HLE17 run on C₂H₄N₂O₂ (P2₁/c, No. 14), under 1.5 GPa (remark: doubtful) finished: hole eff. mass (directional harmonic avg.) = 3.176 m0
TASK run on CdPb₂O₃ (I4/mmm, No. 139) finished: hole eff. mass (directional harmonic avg.) = 0.485 m0
TASK run on Cd₈Mg₂S₆TeSe₃ (Pm, No. 6), under 2 GPa finished: hole eff. mass (directional harmonic avg.) = 0.635 m0
DFT (PBEsol) run on SrAg2GeS4 (Pmn21), +1.5% biaxial strain in the (100) plane finished: hole eff. mass (directional harmonic avg.) = 1.024 m0, strain energy = 0.854 meV atom⁻¹, mean in-plane stress (negative in compression) = 0.432 GPa
HLE17 run on K₂H₂Te (C2/c, No. 15) (remark: doubtful) finished: hole eff. mass (directional harmonic avg.) = 3.434 m0
WC run on MgGa2SnN4 (Pmm2) finished: hole eff. mass (directional harmonic avg.) = 0.171 m0
DFT (r2SCAN) run on ZnSe (P4₂/mnm, No. 136), biaxially strained by -0.75% in the (100) plane finished: hole eff. mass (directional harmonic avg.) = 0.371 m0, strain energy = 0.499 meV atom⁻¹, mean in-plane stress (negative in compression) = -0.373 GPa; vs measured: unstrained ZnSe (F-43m): hole mass = 0.6 m_e (density-of-states)
DFT (r2SCAN) run on Al₃Ga₄P₂As₅ (Imm2, No. 44) finished: hole eff. mass (directional harmonic avg.) = 0.217 m0
MS0 run on CrLiRb₂I₆ (P3̄m1, No. 164) finished: hole eff. mass (directional harmonic avg.) = 0.894 m0, largest local magnetic moment (spin contribution) = 3.007 Bohr magnetons
DFT (LDA) run on CdHfO3 (R-3), on the lattice of CaHfO3 (remark: doubtful) finished: hole eff. mass (directional harmonic avg.) = 1.240 m0
r2SCAN+D3(BJ) run on C₆H₈FNSe₂ (P4₁, No. 76) (remark: doubtful: the cell isn't fully relaxed) finished: hole eff. mass (directional harmonic avg.) = 2.510 m0
DFT (PBEsol) run on CdB₂O₄ (Cccm, No. 66) (remark: doubtful) finished: hole eff. mass (directional harmonic avg.) = 1.709 m0
mTASK run on HgBe₂CdS₄ (I4̄2m, No. 121) finished: hole eff. mass (directional harmonic avg.) = 0.482 m0
OFR2 run on Sr₂NaKCl₆ (R3, No. 146), biaxially strained by -0.8% in the (101̄0) plane (remark: doubtful) finished: hole eff. mass (directional harmonic avg.) = 1.808 m0
rVV10 run on C₄H₁₀N₂S₄ (P2₁/c, No. 14) (remark: doubtful) finished: hole eff. mass (directional harmonic avg.) = 1.311 m0
DFT (LDA) run on Hf3ZrO8 (I-42m), +2% biaxial strain in the (001) plane (remark: doubtful) finished: hole eff. mass (directional harmonic avg.) = 1.386 m0
DFT (LDA) run on InScN2 (P-3m1) (remark: doubtful) finished: hole eff. mass (directional harmonic avg.) = 0.260 m0
hybrid DFT (HSE06) run on VCu₂NaS₄ (P4̄2m, No. 111), cell parameters taken from NaCu₂VSe₄ (remark: doubtful) finished: hole eff. mass (directional harmonic avg.) = 0.825 m0
r2SCAN+D3(BJ) run on C13H9BrN2O2Te (P21/c) (remark: doubtful) finished: hole eff. mass (directional harmonic avg.) = 6.013 m0
DFT (r2SCAN) run on Zn₄CdMgSe₆ (P3m1, No. 156) finished: hole eff. mass (directional harmonic avg.) = 0.444 m0
AK13 run on Zn₃STe₂ (P3m1, No. 156), under uniaxial strain of -0.5% in the [11̄00] direction finished: hole eff. mass (directional harmonic avg.) = 0.435 m0
DFT (PBEsol) run on ZrMgO₃ (P4mm, No. 99), cell parameters taken from MgTiO₃ (remark: doubtful) finished: hole eff. mass (directional harmonic avg.) = 1.308 m0
DFT (r2SCAN) run on WCaO₄ (I4₁/a, No. 88) (remark: doubtful) finished: hole eff. mass (directional harmonic avg.) = 2.161 m0
DFT (r2SCAN) run on Al₂Bi₂Li₄Se₃S₅ (P1, No. 1) finished: hole eff. mass (directional harmonic avg.) = 0.949 m0